When B migration by the vacancy mechanism in 4H-SiC (P63mc) (path: the lowest for long-range travel within one plane, on C's site, paired with a vacancy of C, charge -1) is calculated with hybrid DFT (HSE06) (remark: a rival form or path lies close; not checked against measurements), the pressure derivative of the migration barrier, dE_m/dP is 1.5 Å^3, the dE_m/dε for in-plane biaxial strain, (001) plane (ε > 0 in tension) is -151 meV/%, the (∂Em/∂ε)_min over orientations, uniaxial stress along [100], tension positive is -184 meV/% and the max. dE_m/dε over orientations (uniaxial stress ∥ [100], tensile ε > 0) is 173 meV/%.
When Pd diffusing interstitially in silicon-I (path: the lowest for long-range travel, charge 0) is calculated with DFT (PBEsol) (remark: the same calculation in r2SCAN missed its lab check), the pressure derivative of the migration barrier, dE_m/dP is 5.2 Å^3, the dE_m/dε for in-plane biaxial strain, (001) plane (ε > 0 in tension) is -36 meV/%, the (∂Em/∂ε)_min over orientations, uniaxial stress along [110], tension positive is -26 meV/% and the max. dE_m/dε over orientations (uniaxial stress ∥ [110], tensile ε > 0) is -8 meV/%.